Simulation summary

A gain peak (mostly the wag of CH2 bonded to C and N) in the infrared difference spectrum (after less before, reacting groups only, field normal to the surface, 20 cm-1 line width) of the step O-H* + Hf(NEtMe)4 → O-Hf(NEtMe)3* + HNEtMe on Si(100)-(2×1):H,OH (one of each per dimer, OH at the same end of every dimer in a row) (1.2 nm² per periodic cell) was studied in r2SCAN+rVV10 (remark: not checked against measurements; the product may have lower forms), where its integrated absorption intensity A gained per cell, as for one IR line of equal height equals 6.0 km/mol. A gain peak (mostly the O-H stretch of OH bonded to Si) in the infrared difference spectrum (after less before, reacting groups only, field normal to the surface, 20 cm-1 line width) of the step Sn-O-H* + HfCl4 → Sn-O-HfCl3* + HCl (earlier: SnCl4 binds at O-H and loses Cl as HCl, then H2O replaces the grafted group's Cl with OH, releasing HCl (three times)) on α-cristobalite SiO2(101) with 4.9 single silanols per nm² (1.6 nm² cell) was studied in r2SCAN+rVV10 (remark: not checked against measurements; the product may have lower forms), where its integrated absorption intensity A gained per cell, as for one IR line of equal height equals 1.0 km/mol.